Simulation summary

SrLa5Al5MoO18 [#99] | r²SCAN | first-step mass gain due to Ni uptake 6.8 %
WC [R3m] | r²SCAN | first-step mass gain due to Ni uptake 119.9 %